When cubic CN₃V₄ (Pm3̄m, #221) is calculated with DFT-PBE, the isotropic Poisson ratio (VRH) is 0.269, the v_L (polycrystal) is 9.448 km/s, the isotropic aggregate V_S is 5.311 km/s and the Debye temperature Θ_D from the average sound velocity is 852.4 K. When cubic Laves phase Os₂Th is calculated with DFT (r2SCAN), the isotropic Poisson ratio (VRH) is 0.441, the v_L (polycrystal) is 3.813 km/s, the isotropic aggregate V_S is 1.243 km/s and the Debye temperature Θ_D from the average sound velocity is 157.9 K. When cubic PtSiTi (F4̄3m, #216) is calculated with DFT-PBEsol, the isotropic Poisson ratio (VRH) is 0.319, the v_L (polycrystal) is 5.548 km/s, the isotropic aggregate V_S is 2.859 km/s and the Debye temperature Θ_D from the average sound velocity is 373.9 K. When perovskite-type BInSc₃ is calculated with DFT (LDA), the isotropic Poisson ratio (VRH) is 0.232, the v_L (polycrystal) is 6.018 km/s, the isotropic aggregate V_S is 3.554 km/s and the Debye temperature Θ_D from the average sound velocity is 437.6 K. When cubic mercury difluoride is calculated with DFT-PBEsol, the isotropic Poisson ratio (VRH) is 0.423. We ran DFT-PBEsol on cubic Mg₄O₈PbSi (F4̄3m, #216) and found that its isotropic Poisson ratio (VRH) is 0.302, its v_L (polycrystal) is 6.856 km/s, its isotropic aggregate V_S is 3.652 km/s and its Debye temperature Θ_D from the average sound velocity is 550.1 K. In the lab, GaP (F-43m) shows a Poisson's ratio of 0.31 (single crystal), a Knoop hardness of 945 kgf/mm² (sphalerite, 25 g load), a longitudinal speed of sound of 6.32 km/s (298 K), a transverse speed of sound of 3.75 km/s and a Debye temperature of 445 K (cubic, 300 K). We ran DFT-PBE on zinc-blende GaP (F-43m) and found that its isotropic Poisson ratio (VRH) is 0.224, its empirically estimated Vickers hardness is 7.417 GPa, its v_L (polycrystal) is 5.930 km/s, its isotropic aggregate V_S is 3.536 km/s and its Debye temperature Θ_D from the average sound velocity is 420.5 K. We ran DFT-PBEsol on rock-salt SrTe (Fm-3m) and found that its isotropic Poisson ratio (VRH) is 0.246, its v_L (polycrystal) is 3.618 km/s, its isotropic aggregate V_S is 2.099 km/s and its Debye temperature Θ_D from the average sound velocity is 209.7 K. Measurements on TiC (Fm-3m) find a Poisson's ratio of 0.1908, a longitudinal speed of sound of 10.03 km/s (298 K), a transverse speed of sound of 6.1 km/s (ceramic, 96% dense, pulse-echo ultrasonic) and a Debye temperature of 940 K (from elastic constants, per gram-atom basis, average or preferred value). When zinc-blende TiC (F-43m) is calculated with DFT (LDA), the isotropic Poisson ratio (VRH) is 0.415, the v_L (polycrystal) is 7.545 km/s, the isotropic aggregate V_S is 2.879 km/s and the Debye temperature Θ_D from the average sound velocity is 417.9 K. Experimentally, Sb (R-3m) has a longitudinal speed of sound of 3.4 km/s, a transverse speed of sound of 1800 m/s (295 K) and a Debye temperature of 210 K (approximate value). Experimentally, Sb (α-As type, R-3m) has a Poisson's ratio of 0.25. When cubic Sb (elemental antimony) (Pm3̄m, #221) (input structure in space group P21/m) is calculated with PET-MAD-S 1.6 (machine-learned potential), the isotropic Poisson ratio (VRH) is 0.290, the v_L (polycrystal) is 3.550 km/s, the isotropic aggregate V_S is 1.932 km/s and the Debye temperature Θ_D from the average sound velocity is 208.2 K. When KLaHf2O6 (Fm-3m) is calculated with LDA+U, the isotropic Poisson ratio (VRH) is 0.269, the v_L (polycrystal) is 6.482 km/s, the isotropic aggregate V_S is 3.644 km/s and the Debye temperature Θ_D from the average sound velocity is 508.5 K. When Sn5C3 (P-43m) is calculated with BLYP, the isotropic Poisson ratio (VRH) is 0.265, the empirically estimated Vickers hardness is 4.925 GPa, the v_L (polycrystal) is 4.226 km/s, the isotropic aggregate V_S is 2.389 km/s and the Debye temperature Θ_D from the average sound velocity is 278.7 K. When cubic Cs₂TeCl₆ (cesium hexachlorotellurate(IV)) (Fm3̄m, #225) is calculated with DFT (LDA), the isotropic Poisson ratio (VRH) is 0.285, the v_L (polycrystal) is 2.882 km/s, the isotropic aggregate V_S is 1.580 km/s and the Debye temperature Θ_D from the average sound velocity is 172.1 K. When cubic CsCdI₃ (caesium cadmium triiodide) (Pm3̄m, #221) is calculated with BLYP, the isotropic Poisson ratio (VRH) is 0.304, the v_L (polycrystal) is 2.344 km/s, the isotropic aggregate V_S is 1.244 km/s and the Debye temperature Θ_D from the average sound velocity is 114.0 K. When cubic ruthenium diselenide is calculated with r2SCAN+D3(BJ)-ATM, the isotropic Poisson ratio (VRH) is 0.221, the v_L (polycrystal) is 6.012 km/s, the isotropic aggregate V_S is 3.599 km/s and the Debye temperature Θ_D from the average sound velocity is 456.0 K. In the lab, Sn (Fd-3m) shows a Debye temperature of 210 K (gray, calorimetric, low-temperature limit). In the lab, Sn (I41/amd) shows a Vickers hardness of 7 kgf/mm² (microhardness) and a longitudinal speed of sound of 3.32 km/s (293 K, isotropic solid). In the lab, Sn (tetragonal, I41/amd) shows a Poisson's ratio of 0.33 (298 K). In the lab, Sn (β-Sn (white), I41/amd) shows a transverse speed of sound of 1650 m/s, or 1.65 km/s (293 K). We ran DFT (r2SCAN) on α-Sn (Fd-3m) and found that its isotropic Poisson ratio (VRH) is 0.256, its empirically estimated Vickers hardness is 3.833 GPa, its v_L (polycrystal) is 3.727 km/s, its isotropic aggregate V_S is 2.134 km/s and its Debye temperature Θ_D from the average sound velocity is 215.1 K.